First-principles data

(0001) surface of β-Si3N4 terminated by Cl (6.0 nm⁻²) and NH (6.0 nm⁻²), etch step (*N)2(*NH)SiCl + HF(g) + NH3(g) → (*N)2(*NH)SiF + HCl(g) + NH3(g) (HF replacing Cl, with NH3 as the proton's relay), A_cell = 1.50 nm²
functional: r²SCAN+rVV10
remark: the saddle covers only a later part of the step; charges from the smooth valence density
q_Bader(reacting Si) at the TS: 3.06 e
q_Bader(reacting Cl) at the TS: -0.72 e
q_Bader(reacting F) at the TS: -0.86 e
q_Bader(reacting N) at the TS: -1.29 e